Calculated properties

Crystal & Space group & Functional & Result \\
\hline
lithium aluminum selenide (LiAlSe2) & P-3m1 & DFT (PBEsol) & elastic constant C13 18.22 GPa; elastic constant C33 86.29 GPa; elastic constant C44 23.77 GPa; ν_H 0.240; polycrystalline longitudinal sound velocity 4.766 km/s; polycrystalline transverse sound velocity 2.787 km/s \\
intermetallic LaAuZn2Sn & I4mm & r2SCAN meta-GGA & ΔH_f -0.59 eV atom⁻¹ \\